We ran GGA-PBEsol on a Cd3ZnSTe3(11-20) slab [R3m, rhombohedral] (8.8 Å film) and found that its ionization potential is 5.41 eV.

We ran mBEEF on Ba3Dy2O5Cl2 [Fmmm, orthorhombic] and found that its mean density of states in a window of roughly ±0.4 eV centred on EF is 0.161 states/eV per atom, its spin polarisation in the vicinity of the Fermi level is -100 % and its maximum atom-resolved spin moment is 4.635 μ_B.

When an Ir substitutional on In in B1 InP (6.25% Ir) is calculated with MGGAC, the mean density of states in a window of roughly ±0.4 eV centred on EF is 0.349 states/eV per atom.

We ran r2SCAN+rVV10 on a Fe2P2O7(010) slab [C2/m, monoclinic] (4.0 Å film) and found that its magnetization M is 0.73 μB/atom.

When a Ta2Rh3(010) slab [Fdd2, orthorhombic] (13.1 Å film) is calculated with HSE, the work function φ is 4.46 eV.

We ran M11-L on a Si substitutional on Ge in BaGaGe [P6_3/mmc, hexagonal] (25% Si) and found that its mean density of states in a window of roughly ±0.4 eV centred on EF is 0.474 states/eV per atom.

When a neutral Pd-on-Y antisite defect in Y2PdGe2 [P4/mbm, tetragonal] (30-atom cell) is calculated with r²SCAN, the mean density of states in a window of roughly ±0.4 eV centred on EF is 0.517 states/eV per atom.

We ran r2SCAN+D3(BJ)-ATM on a 2D slab of NbVS5 [P2_1/m, monoclinic] (2 layers) and found that its mean density of states in a window of roughly ±0.2 eV centred on EF is 0.356 states/eV per atom.

When a Ge substitutional on P in GaAlPAs [P3m1, trigonal] (1 in 9) is calculated with mTASK (remark: doubtful), the net μ_spin per cell is 0.250 μ_B and the maximum atom-resolved spin moment is 0.041 μ_B.

When a 2D slab of NbPo2H [R3m, rhombohedral] (1 layer) is calculated with rev-vdW-DF2, the ΔHf is -0.17 eV atom⁻¹.

When VCrRu2 [P4/mmm, tetragonal] is calculated with DFT-LDA, the mean density of states in a window of roughly ±0.4 eV centred on EF is 1.363 states/eV per atom, the spin polarisation in the vicinity of the Fermi level is 34.85 % and the maximum atom-resolved spin moment is 1.863 μ_B.

We ran optB88-vdW on an orthorhombic AgInSe2(100) slab (14.6 Å film) and found that its EA is 5.02 eV.

When the (010) surface of Ni3Sb2As2 [P21/c] (9.5 Å film) is calculated with BLYP (remark: doubtful: it includes the strain energy of another functional's geometry), the surface energy γ is 0.46 J/m^2.

When an ordered Hf1.5Zr0.5Co(110) slab [Pmc2_1, orthorhombic] (11.4 Å film) is calculated with HISS, the mean density of states in a window of roughly ±0.2 eV centred on EF is 0.507 states/eV per atom.

When a Ga2GeSe(110) slab [I-42d, tetragonal] (6.1 Å film) is calculated with HSE, the EA is 4.42 eV.

We ran r²SCAN on a neutral Pt vacancy defect (next to 3 Mo and 9 Pt) in MoPt5 [P-62m, hexagonal] (36-atom cell) and found that its mean density of states in a window of roughly ±0.4 eV centred on EF is 0.973 states/eV per atom.